DFT results

When trigonal Ca₃Pd₄Sn₂P₂ [P3̄m1] is calculated with r²SCAN, the g(E_F) is 0.23 per eV per atom.
When orthorhombic ordered Mg₀.₅Zn₂.₅Au [Immm] is calculated with r²SCAN, the g(E_F) is 0.28 per eV per atom.
When Sc5Rh4Ga [P4/mmm] is calculated with r²SCAN, the g(E_F) is 0.32 per eV per atom.
We ran r²SCAN on orthorhombic SrIn₆Sn [Cmmm] and found that its g(E_F) is 0.48 per eV per atom.
We ran r²SCAN on hexagonal Y₈IrIn₃ [P6₃mc] and found that its g(E_F) is 0.090 per eV per atom.
We ran r²SCAN on orthorhombic Ca₂PtIn [Amm2] and found that its g(E_F) is 0.52 per eV per atom.
When V2Ni8Pd [P-1] is calculated with r²SCAN, the g(E_F) is 0.84 per eV per atom.
When orthorhombic Ca₇Ge₃N₂ [Cmmm] is calculated with r²SCAN, the g(E_F) is 0.16 per eV per atom.